Simulation summary

## rupture of the Si–N linkage of Si(NH₂)₃-NHSiH₃, a molecular model of silicon nitride, by HF together with HCl in aqueous medium, 3 more waters included explicitly, 1 mol dm⁻³ etchant with its components already associated, proceeds associatively
PBE0-D3(BJ)/SMD//B3LYP-D4 results
remark: this method missed its lab check
ΔG(separated reactants → adduct IM3) at 25 °C: -145.5 kJ/mol
fourth transition-state free energy with respect to infinitely separated reactants (hydrogen transfer, 25 °C): -112.8 kJ/mol
ΔG of adduct intermediate IM4 with respect to the separate reactants at 25 °C: -114.3 kJ/mol
Gibbs free energy of TS5 (H transfer) relative to the separated reactants at 25 °C: -112.8 kJ/mol
relative free energy ΔG of the adduct IM5 at 25 °C (separated reactants taken as zero): -118.5 kJ/mol
Gibbs free energy of TS6 (Si-N bond cleavage) relative to the separated reactants at 25 °C: -91.1 kJ/mol

## a-InGaZnO₄ (cooling rate 3 K/ps), O atom (bonded to 1 In, 1 Ga and 2 Zn; 3.73 Å from the defect) at interstitial H (charge -1; as a hydroxyl; nearest metals Zn at 2.3 Å, Zn at 2.5 Å, In at 2.6 Å, In at 2.6 Å and Ga at 3.0 Å)
HSE06 on r2SCAN geometries results
remark: such values missed their lab check; a learned potential made the glass; it may ionize in a larger cell; metals trap two of the electrons, and in HSE06 such forms are almost never as stable as charge +1
¹⁷O quadrupolar coupling constant C_Q: -3.81 MHz

## Si, Ge_Si–Zn_Si, charge -1, spin 1/2, about Cs symmetry, nucleus: Si with 4 Si at 2.36 Å, 3.81 Å from the atom with the most spin, mean of 2 alike
DFT-HSE06 results
remark: sensitive to the k-mesh; the isotropic part lacks core polarization
smallest-magnitude principal value of the ²⁹Si hyperfine tensor: -12.3 MHz
median-magnitude eigenvalue of A(²⁹Si): -12.9 MHz
largest-magnitude principal value of the ²⁹Si hyperfine tensor: -27.0 MHz

## HfZrO₄ (Pc), Al_Hf–V_O, polar orthorhombic phase, Hf and Zr in alternate (001) planes, charge 0, spin 1/2, on the O site with 2 Hf and 2 Zr at a mean 2.19 Å, about C1 symmetry, nucleus: Hf with 6 O at 2.03 to 2.21 Å, with the most spin
PBEsol on HSE06 geometries results
Voronoi atomic spin population ρ: 0.251 electrons

## monoclinic HfO2 (P21/c), Ti on Hf's site, net spin 0 μB at charge 0 and 1 μB at charge -1
DFT-r2SCAN results
remark: such barriers missed their lab check, and real ones can be far lower
Marcus activation energy for electron capture by the defect in charge state 0: 0.04 eV

## Ga₂O₃ (amorphous), Ga atom (bonded to 4 O; to 5 O without the defect; 2.25 Å from the defect) at an O vacancy (charge +2; the missing O was bonded to 3 Ga; nearest metals Ga at 2.2 Å, Ga at 2.4 Å, Ga at 2.7 Å, Ga at 3.4 Å and Ga at 3.5 Å)
HSE06 on r2SCAN geometries results
remark: such values missed their lab check; a learned potential made the glass
C_Q (e²qQ/h) of ⁷¹Ga: -23.4 MHz

## (Y, Nb)-codoped t-HfO₂ (P42/nmc) with dopants on 6.25% and 6.25% of cation sites, respectively, σ = 0, single SQS configuration, Hf₂₈Y₂Nb₂O₆₄
HSE06 on r2SCAN+rVV10 geometries results
remark: not checked against measurements
top of the occupied states relative to that of the polar Pca2_1 phase, anion-aligned: -0.08 eV
conduction band minimum relative to that of the polar Pca21 phase (aligned at the anions): 0.12 eV

## Ir (Fm3̄m), freestanding 1.78-nm-thick (111)-oriented thin film, 8 atomic layers thick, top surface covered by an ordered nitrogen overlayer at 7.8 atoms nm⁻², T = 300 K, current ∥ [12̄1]
PBEsol + non-self-consistent spin-orbit coupling on rescaled r2SCAN geometries results
remark: not checked against measurements
conductance per unit width in the ballistic limit: 31.4 G₀/nm
area-normalized ballistic conductance: 1.37 ×10¹⁵ S/m²
(G_bal/A)/(G_bal/A)_bulk: 0.716
bulk-normalized conductivity (CRTA, same τ as bulk): 0.529
G_bal/G_bal,clean along the same crystal direction: 0.864

## Al, Al-vacancy-assisted migration of Al-site Mo, path: the lowest for long-range travel
DFT-r2SCAN results
remark: the same calculation in PBEsol missed its lab check
pressure derivative of the migration barrier, dE_m/dP: 2.2 Å3
minimum ∂E_m/∂ε_biax over orientations, (111) plane, tensile strain positive: -47 meV/%
strain derivative of the migration barrier for biaxial strain in the (111) plane (tensile positive), maximum over orientations: 17 meV/%
min. dE_m/dε over orientations (uniaxial stress ∥ [100], tensile ε > 0): -82 meV/%
maximum strain derivative of the migration barrier over orientations, uniaxial stress along [100] (tensile strain positive): 35 meV/%

## amorphous 2:1:1 indium-gallium-zinc oxide, O atom (neighbours Zn at 1.89 Å (which has 3 O), Zn at 1.99 Å (4 O), In at 2.16 Å (4 O), In at 2.28 Å (6 O); 2.69 Å from the defect) at an O vacancy (charge 0; the missing O was bonded to 2 In and 2 Zn; nearest metals Zn at 1.6 Å, In at 1.9 Å, In at 2.2 Å, Zn at 2.4 Å and In at 3.5 Å)
DFT-r2SCAN results
remark: not checked against measurements; a learned potential made the glass; with the core hole its sign may differ
O 1s XPS binding energy shift (initial-state approximation) referenced to the mean of all O sites in the defect-free film: 0.76 eV
initial-state O 1s core-level binding energy shift relative to the same atom in the defect-free structure: 0.48 eV

## amorphous In-Ga-Zn oxide (In:Ga:Zn = 2:1:2), O atom (bonded to 1 In and 3 Zn at 1.99 to 2.24 Å), defect-free, quenched sample 3
LAK on r2SCAN geometries results
remark: such values missed their lab check; a learned potential made the glass
¹⁷O quadrupolar coupling constant C_Q: -3.33 MHz

## low-cristobalite SiO₂(101) (single-silanol coverage: 4.9 nm⁻²), band of the O-H stretch of OH bonded to Hf (the 3rd highest in wavenumber of 3 such; one mode per cell) at the reacting site before the step Hf-O-H* + ZrCl4 → Hf-O-ZrCl3* + HCl (earlier: HfCl4 binds at O-H and loses Cl as HCl, then H2O replaces the grafted group's Cl with OH, releasing HCl (three times)), cell area 1.6 nm²
r2SCAN+rVV10 results
remark: such values missed their lab check in r2SCAN+rVV10
harmonic vibrational wavenumber ν̃: 3807 cm⁻¹
fundamental frequency in the Morse oscillator model: 3623 cm⁻¹
harmonic wavenumber ν̃ of the deuterated analogue (D instead of H): 2771 cm⁻¹

## gaseous AuCl(CO)⁺, doublet, cation of: carbonylchlorogold
ωB97X-D3(BJ) results
q_Hirshfeld(Au): 0.47 e
q_Hirshfeld(Cl): 0.27 e
sum of Hirshfeld atomic charges over the CO ligand: 0.26 e
spin population (Hirshfeld) of the gold atom: 0.14
spin population (Hirshfeld) of the chlorine atom: 0.85
Hirshfeld N_α − N_β for the carbonyl ligand: 0.01

## MoSi₂(101̄1) surface reaction MoOBr₄* → MoOBr₃* + Br* (hexagonal crystal structure, Si-terminated slab)
rev-vdW-DF2 results
remark: this method puts whole depositions too far uphill; the surface itself rearranges
ΔE_r (each adsorbed species calculated separately): -1.07 eV

## gas-phase reaction HfCl4 + SiH(OSiH3)3 → HfHCl3 + SiCl(OSiH3)3, second reactant: a molecular model of a hydride; surface modeled: silica
ωB97X-D3(BJ) results
remark: another of the model's groups binds in the highest saddle, which may lie too low
molar activation entropy from infinitely separated reactants along the singlet reaction path at 1 bar and 298 K: -203.8 J/(mol K)
ZPVE term in the enthalpy barrier for the singlet channel with respect to infinitely separated reactants: 6.3 kJ/mol

## the aqueous reaction CH3C(O)OOH + GeH2F(GeH3) → CH3COOH + GeHF(OH)(GeH3), undissociated molecules at 1 mol/L in pure water, no explicit solvent
ωB97M-V/SMD//B3LYP-D4 results
remark: checked against only a few measurements
Gibbs free energy change for the reaction at 25 °C: -379.2 kJ/mol
electronic energy difference ΔE_el (products minus reactants): -389.6 kJ/mol